[r2SCAN+rVV10] SnTe [Pm-3m]: photon-energy span of the hyperbolic band = 0.00 eV, CIELAB chroma C*ab = 12, CIELAB L* = 79, a* value = -3, yellowness (b*) = -12, minimum principal-axis plasma energy ħω_p,min = 6.77 eV
[r2SCAN] triclinic FeN₄ [P1̄, #2]: photon-energy span of the hyperbolic band = 0.00 eV, CIELAB chroma C*ab = 8, CIELAB L* = 65, a* value = 4, yellowness (b*) = 7, minimum principal-axis plasma energy ħω_p,min = 1.09 eV